Simulation summary

| compound | space group | system | functional | remark | maximum zone-center phonon frequency (no LO-TO splitting) [1/cm] |
|---|---|---|---|---|---|
| Hf2ZrCN2 | P3m1 | - | PBEsol | without LO-TO splitting | 604 |
| LaBi2O4Br | No. 123 | +1.6% [100] uniaxial strain | r2SCAN | without LO-TO splitting | 507 |
| HfCl4 | No. 121 | - | r2SCAN+D3(BJ) | without LO-TO splitting | 382 |
| W2SeS2Te | No. 8 | +0.5% [001] uniaxial strain | r2SCAN+rVV10 | without LO-TO splitting | 416 |
| SrCaBr2 | No. 166 | -3% [1-100] uniaxial strain | PBEsol | without LO-TO splitting | 165 |
| Ga3BP4 | No. 160 | [0001] axis strained by +2%, remaining dimensions unchanged | PBEsol | without LO-TO splitting | 694 |
| NbCdI4 | No. 12 | - | rVV10 | without LO-TO splitting | 197 |
| HfZrO4 | I-4m2 | at 2.5 GPa | PBEsol | without LO-TO splitting | 651 |